Simulation summary

AsAuSr2 (space group R-3m)
functional: LDA (VWN)
remark: doubtful: the gap is so narrow that the bands may be inverted
electron effective mass m*: 0.18 mₑ

BiCl6In2Rb (space group R3)
functional: PBEsol
electron effective mass m*: 1.85 mₑ

CaMgS2 (space group Cmcm)
functional: LDA
electron effective mass m*: 0.57 mₑ

AlB2N4Sc (space group Pm)
functional: AM05
electron effective mass m*: 2.05 mₑ

CsNaCdSe2 (space group I-4m2)
functional: SCAN+rVV10
electron effective mass m*: 0.21 mₑ

O2SSbY (space group P3m1)
functional: r2SCAN+rVV10
electron effective mass m*: 0.54 mₑ

HgO3Sr2 (space group I4/mmm)
functional: HLE17
electron effective mass m*: 0.40 mₑ

NaSnAs (space group R3m)
functional: PBEsol
electron effective mass m*: 0.26 mₑ

Mg3CdZn4S8 (space group P3m1)
functional: PBEsol
electron effective mass m*: 0.19 mₑ

C8Si7Sn (space group F-43m)
functional: mBJ
electron effective mass m*: 0.36 mₑ

Ag2BGaSe2Te2 (space group C2)
functional: PBEsol
electron effective mass m*: 0.09 mₑ

Ag2Cl3Cs (space group Immm)
functional: LDA
electron effective mass m*: 0.32 mₑ

CsF6Rb2Rh (space group R-3)
functional: LDA
remark: doubtful
electron effective mass m*: 2.62 mₑ

Li2O4Rb2Th (space group C2/m)
functional: AM05
electron effective mass m*: 0.47 mₑ

Cu3RbSSe (space group P3m1)
functional: r2SCAN+SOC
electron effective mass m*: 0.45 mₑ

LaSH (space group P63/mmc)
functional: rev-vdW-DF2+U
electron effective mass m*: 0.43 mₑ